DFT results

GGA-PBEsol predicts that Ga6PAs5 (space group P3m1) (+1.2% biaxial strain in the (10-10) plane) has a theoretical smallest direct gap of 0.370 eV.
PBE+D3(BJ) predicts that InAlP2 (space group F-43m) has a volume of 23 Å³/atom.
DFT-LDA predicts that rock-salt AgCl (space group Fm-3m) (-1% biaxial strain in the (001) plane) has a density of 6.240 g/cm³, a mean distance to the nearest neighbour of 2.652 Å, a shortest distance from Ag to its first shell of neighbours of 2.652 Å, a longest distance from Ag to its first shell of neighbours of 2.710 Å and a strain normal to the (001) plane of 1.156 %. Experimentally, unstrained AgCl (face centered cubic, Fm-3m) has a density of 5.56 g/cm³.
HSE06@PBE predicts that PbZnSSe (space group No. 156) has a theoretical smallest direct gap of 1.616 eV.